Simulation summary

At the transition-state theory on optB88-vdW//r2SCAN+rVV10 (no better than guessing on published processes) level, the initial uptake of (cyclopentadienyl)tris(dimethylamido)hafnium with no inhibitor on bare Cu(111) versus α-cristobalite SiO2(101) with 4.9 NH2 per nm² (precursor gas at 10 Pa) (remark: r2SCAN+rVV10 missed its lab check on sticking probabilities; first steps on ideal surfaces, not a film's selectivity; the slab has a lower form; this approach missed its lab check on selectivity; uptake on Cu(111) may be too high) shows a log10 of the uptake rate on Cu(111) over that on aminated cristobalite (150 °C) of 2.6, a log10 of the uptake rate on Cu(111) over that on aminated cristobalite (250 °C) of 2.9 and a log10 of the uptake rate on Cu(111) over that on aminated cristobalite (350 °C) of 2.8.